DFT results

With PET-OMat-S (machine-learned potential), we obtain for tetragonal Ti3NbCoAl5 (space group P4mm, tetragonal) an elastic constant C44 of 111.0 GPa, a Poisson's ratio (Hill average) of 0.257, a longitudinal speed of sound in a polycrystal of 6.870 km/s, a transverse speed of sound in a polycrystal of 3.929 km/s and an elastic Debye temperature of 521.8 K.
With PET-MAD-S 1.6 (machine-learned potential), we obtain for tetragonal KLaBr4 (space group P4/mmm, tetragonal) an elastic constant C44 of 7.41 GPa, a Poisson's ratio (Hill average) of 0.299, a longitudinal speed of sound in a polycrystal of 3.262 km/s, a transverse speed of sound in a polycrystal of 1.747 km/s and an elastic Debye temperature of 178.8 K.
With MACE-MPA-0 (machine-learned potential), we obtain for LuNiSi (space group I41md) an elastic constant C44 of 43.25 GPa, a Poisson's ratio (Hill average) of 0.350, a longitudinal speed of sound in a polycrystal of 4.328 km/s, a transverse speed of sound in a polycrystal of 2.080 km/s and an elastic Debye temperature of 269.4 K.
With PET-OMat-S (machine-learned potential), we obtain for tetragonal CuGa4AlTe8 (space group P-42m, tetragonal) an elastic constant C44 of 23.39 GPa, a Poisson's ratio (Hill average) of 0.245, a longitudinal speed of sound in a polycrystal of 3.158 km/s, a transverse speed of sound in a polycrystal of 1.834 km/s and an elastic Debye temperature of 192.3 K.